Computed values

tetragonal LuScV2O8 [I-4m2] by HISS -> harmonic average of the effective mass of holes over crystal directions 4.231 m_0, Voigt–Reuss–Hill shear modulus 59.43 GPa, polycrystalline Young's modulus (Hill) 158.8 GPa, maximum zone-centre vibrational frequency of the computational cell 997.1 cm-1, ScVO4–LuVO4 mixing energy (I41/amd endmembers as reference) 9.414 meV per atom, Poisson's ratio (Voigt–Reuss–Hill average) 0.336
tetragonal AgAlSiO4 [I-4] by GGA-PBEsol (remark: doubtful) -> harmonic average of the effective mass of holes over crystal directions 2.811 m_0
rhombohedral Ag2PtF6 [R-3] by r²SCAN+SOC (remark: doubtful) -> harmonic average of the effective mass of holes over crystal directions 6.751 m_0
Th4N4I3Br [I4mm] by EV93 -> harmonic average of the effective mass of holes over crystal directions 1.158 m_0